the reaction of HCl with Ti(OH)F2–OTi(OH)3 (model compound for TiO2) that cleaves the Ti–O linkage in aqueous solution (3 extra explicit H2O, [preassociated etchant] = 1 M, via initial coordination of the entering group to the metal) was studied in LC-ωPBE-D3(BJ)/SMD//B3LYP-D4 (remark: this method missed its lab check; the vibrations don't confirm a saddle; includes the metal's uptake of water; the metal may hold too few waters; forms with a further bridge, which can be much lower, were left out), where its ΔG‡(TS1) vs. separated reactants (Ti–Cl formation, 25 °C) equals 2.7 kJ mol⁻¹.
the aqueous cleavage of the In-O bond of InF2(H2O)-OIn(OH)2(H2O) (a cluster model of In2O3) by HCl (3 further explicit waters, etchant at 1 mol/L, its parts already together, a path on which the metal first binds the new group) was studied in ωB97M-V/SMD//B3LYP-D4 (remark: this method missed its lab check; includes the metal's uptake of water; the metal may hold too few waters; forms with a further bridge, which can be much lower, were left out), where its ΔG‡(TS1) vs. separated reactants (In–Cl formation, 25 °C) equals -91.6 kJ mol⁻¹, its ΔG(INT) relative to isolated reactants (bond unbroken, new metal-bound group other than H₂O, T = 25 °C) equals -138.1 kJ mol⁻¹, its ΔG(isolated reactants → transition state 2) for cleavage of the In–O bond at 25 °C equals -99.2 kJ mol⁻¹ and its Gibbs free energy of the product complex relative to the separated reactants at 25 °C equals -110.7 kJ mol⁻¹.
F⁻-induced Ge–Si bond scission in the SiGe model cluster Ge(OH)F2-SiH3 in water (3 extra explicit H2O, [etchant] = 1 M, associative pathway) was studied in LC-ωPBE-D3(BJ)/SMD//B3LYP-D4 (remark: this method missed its lab check; no saddle was found, so a constrained structure stands in for it), where its ΔG‡(TS1) vs. separated reactants (Ge–F formation, 25 °C) equals 27.0 kJ mol⁻¹.
Si-H bond cleavage in SiH(SiH3)(OH)-H (Si cluster model) by aqueous F⁻ (3 extra explicit H2O, [etchant] = 1 M, associative pathway) was studied in LC-ωPBE-D3(BJ)/SMD//B3LYP-D4 (remark: this method missed its lab check; no saddle was found, so a constrained structure stands in for it), where its ΔG‡(TS1) vs. separated reactants (Si–F formation, 25 °C) equals 51.7 kJ mol⁻¹.
the Si(SiH3)2(OH)-H cluster (silicon model) with its Si-H bond oxidized by H2O2 and F⁻ in aqueous solution (microsolvated by 3 additional waters, 1 M etchant with its components preassociated, oxidation via a stepwise route) was studied in r²SCAN-D4/SMD//B3LYP-D4 (remark: this method missed its lab check; in ωB97M-V/SMD it lies below a neighboring minimum, so is no barrier from that side), where its ΔG‡(TS1) vs. separated reactants (Si–O formation + H transfer, 25 °C) equals 40.0 kJ mol⁻¹.
the aqueous cleavage of the Zn-O bond of Zn(OH)(H2O)2-OZn(OH)(H2O)2 (a cluster model of an oxide of In, Ga, Zn or Sn, such as IGZO or ITO) by HO2⁻ (keeping its O-O bond) (3 additional explicit H₂O, etchant at 1 mol L⁻¹, path starting with binding of the new group at the metal center) was studied in ωB97M-V/C-PCM//B3LYP-D4 (remark: this method missed its lab check; in ωB97M-V/SMD it lies below a neighboring minimum, so is no barrier from that side; includes the metal's uptake of water; the metal may hold too few waters; forms with a further bridge, which can be much lower, were left out), where its ΔG‡(TS1) vs. separated reactants (Zn–O formation + H transfer, 25 °C) equals -47.0 kJ mol⁻¹.
the Si-Si bond of the SiGe cluster model SiF3-Si(GeH3)3 undergoing oxidation by HO2⁻ in aqueous solution (3 extra explicit H2O, [etchant] = 1 M, multistep oxidation pathway) was studied in r²SCAN-D4/SMD//B3LYP-D4 (remark: this method missed its lab check; no saddle was found, so a constrained structure stands in for it), where its ΔG‡(TS1) vs. separated reactants (Si–O formation, 25 °C) equals 27.1 kJ mol⁻¹.
Ge–Ge bond oxidation in Ge(OH)2F-GeH3 (a germanium cluster model) by H2O2 in aqueous solution (3 extra explicit H2O, [etchant] = 1 M, multistep oxidation pathway) was studied in ωB97M-V/SMD//B3LYP-D4 (remark: this method missed its lab check; in ωB97M-V/SMD it lies below a neighboring minimum, so is no barrier from that side), where its ΔG‡(TS1) vs. separated reactants (Ge–O formation + H transfer, 25 °C) equals 48.6 kJ mol⁻¹.
the aqueous cleavage of the Si-Si bond of SiH2(OH)-Si(SiH3)2GeH3 (a cluster model of SiGe) by HF2⁻ (3 further explicit waters, etchant at 1 mol/L, associative path) was studied in ωB97M-V/C-PCM//B3LYP-D4 (remark: this method missed its lab check; no saddle was found, so a constrained structure stands in for it), where its ΔG‡(TS1) vs. separated reactants (Si–F formation, 25 °C) equals 65.7 kJ mol⁻¹ and its relative Gibbs energy of TS2 (Si-Si cleavage, 25 °C, separated reactants = 0) equals 30.6 kJ mol⁻¹.
the reaction SiF3-SiH2F + F⁻ (Si-Si cleavage, aqueous, Si cluster model) (3 extra explicit H2O, [etchant] = 1 M, associative pathway) was studied in ωB97M-V/SMD//B3LYP-D4 (remark: this method missed its lab check; no saddle was found, so a constrained structure stands in for it), where its ΔG‡(TS1) vs. separated reactants (Si–F formation, 25 °C) equals 28.5 kJ mol⁻¹ and its ΔG(TS3) vs. separated reactants, Si–Si bond breaking, T = 25 °C equals 37.8 kJ mol⁻¹.
the gallium silicate model compound Si(OH)3-OGa(OH)2(H2O) undergoing Si–O cleavage by H3PO4 in aqueous medium (3 extra explicit H2O, [etchant] = 1 M, associative pathway) was studied in ωB97M-V/C-PCM//B3LYP-D4 (remark: this method missed its lab check; includes the metal's uptake of water; the metal may hold too few waters; forms with a further bridge, which can be much lower, were left out), where its ΔG‡(TS1) vs. separated reactants (Si–O formation, 25 °C) equals 45.6 kJ mol⁻¹ and its free energy ΔG of the reaction intermediate referenced to infinitely separated reactants (adduct, 25 °C) equals 20.7 kJ mol⁻¹.
acidic In–As hydrolysis (cluster: InCl2(H2O)-AsH2, model for: InAs, etchant: aq. H3O⁺) (reactants plus 3 explicit H2O, etchant conc. 1 M, hydrolysis route) was studied in PBE0-D3(BJ)/SMD//B3LYP-D4 (remark: this method missed its lab check; includes the metal's uptake of water; the metal may hold too few waters), where its G(TS1) − G(separated reactants), 2 H transfers, 25 °C equals 64.8 kJ mol⁻¹.
Within LC-ωPBE-D3(BJ)/SMD//B3LYP-D4, the aqueous cleavage of the Si-O bond of Si(OSiH3)2(O⁻)-OSiH3 (a cluster model of SiO2 in an alkali) by water (helped by H3PO4) (3 extra explicit H2O, [etchant] = 1 M, associative pathway) (remark: this method missed its lab check; in ωB97M-V/SMD it lies below a neighboring minimum, so is no barrier from that side) is found to have a ΔG‡(TS1) vs. separated reactants (Si–O formation, 25 °C) of -1.2 kJ mol⁻¹ and a Gibbs free energy of TS3 (H transfer) relative to the separated reactants at 25 °C of -6.9 kJ mol⁻¹.
Within PBE0-D3(BJ)/SMD//B3LYP-D4, the aqueous Si-N bond scission in Si(SiH3)(NH2)2-NHSiH3, a silicon-rich nitride cluster, by HF (3 extra explicit H2O, [etchant] = 1 M, associative pathway) (remark: this method missed its lab check) is found to have a ΔG‡(TS1) vs. separated reactants (Si–F formation, 25 °C) of 10.6 kJ mol⁻¹.
Within r²SCAN-D4/SMD//B3LYP-D4, the aqueous cleavage of the Si-H bond of Si(SiH3)3-H (a cluster model of silicon) by HF (2 further explicit waters, etchant at 1 mol/L, associative path) (remark: this method missed its lab check; in ωB97M-V/SMD it lies below a neighboring minimum, so is no barrier from that side) is found to have a ΔG‡(TS1) relative to separated reactants (Si–F formation + 2 H transfers, 25 °C) of 110.0 kJ mol⁻¹.
HF-mediated aqueous-phase cleavage of the Si-O bond at Si(OH)2-O in the ring Si(OH)2O(SiH2O)3, standing for SiO2 (3 extra explicit H2O, [etchant] = 1 M, associative pathway) was studied in PBE0-D3(BJ)/SMD//B3LYP-D4 (remark: this method missed its lab check), where its ΔG‡(TS1) relative to separated reactants (Si–F formation + 3 H transfers, 25 °C) equals 61.8 kJ mol⁻¹, its ΔG(INT1, adduct) at 25 °C relative to separated reactants equals 24.7 kJ mol⁻¹, its relative Gibbs energy of the adduct INT2 (25 °C, separated reactants as zero) equals 40.6 kJ mol⁻¹, its Gibbs free energy of TS3 (H transfer) relative to the separated reactants at 25 °C equals 45.3 kJ mol⁻¹ and its Gibbs energy ΔG at 25 °C of the third intermediate (an adduct) referenced to infinitely separated reactants equals 49.2 kJ mol⁻¹.